First-principles data

crystal & space group & system & method & result \\
\hline
YScCu intermetallic & I4mm & neutral yttrium on the copper site (Y(Cu)), 27-atom cell, from the pure elements & r2SCAN & defect formation enthalpy ΔHf 1.7 eV \\
NbPbSn2Ti2Zr3 & Amm2 & - & HSE03+SOC & calculated E_gap 0.0 eV \\